PbSiAs2 (I-42d) was studied in r²SCAN+rVV10, where its heat of formation equals -0.01 eV atom⁻¹.

Cs2NiAlO4 (I-4) was studied in r²SCAN+U, where its heat of formation equals -1.95 eV atom⁻¹.

Within r²SCAN, trigonal Sm2Mg7Bi2Sb5 (P-3m1) is found to have a heat of formation of -0.62 eV atom⁻¹.

orthorhombic platinum dioxide (Pbcn) was studied in HSE06+D3, where its heat of formation equals -0.42 eV atom⁻¹. Experimentally, PtO2 (phase not stated) has a formation enthalpy of -134 kJ/mol (298 K).

hexagonal Cr2SiB2 (P63/mmc) (NSP calculation) was studied in r²SCAN, where its heat of formation equals -0.15 eV atom⁻¹.

tetragonal RbAlH4 (I41/amd) was studied in r²SCAN, where its heat of formation equals -0.28 eV atom⁻¹.

monoclinic sodium manganese silicate (Pc) was studied in GGA-PBE, where its heat of formation equals -2.09 eV atom⁻¹.

Within GGA-PBE, monoclinic Au2BeAl (P21) is found to have a heat of formation of -0.23 eV atom⁻¹.

rhombohedral ScMgMnCo3 (R3m) was studied in r²SCAN, where its heat of formation equals -0.16 eV atom⁻¹.

Within r²SCAN, K2NiO3 (C2/m) is found to have a heat of formation of -1.21 eV atom⁻¹.

Within r²SCAN+rVV10, monoclinic CsAl2F7 (P2/c) is found to have a heat of formation of -3.77 eV atom⁻¹.

rhombohedral Cu3Au3Ge (R-3m) was studied in r²SCAN, where its heat of formation equals 0.06 eV atom⁻¹.